{"compound": "am-InGaZnO4", "system": "Ga atom (bonded to 4 O; 3.32 Å from the defect) at an O vacancy holding two H (charge 0; as two H on metals; the missing O was bonded to 3 In and 1 Zn; nearest metals In at 2.1 Å, In at 2.3 Å, Zn at 2.3 Å, In at 2.4 Å and Zn at 2.9 Å)", "method": "LAK on r2SCAN geometries", "remark": "such values missed their lab check; a learned potential made the glass; includes a lasting rearrangement of the glass", "⁷¹Ga quadrupole coupling constant (C_Q) [MHz]": 19.1}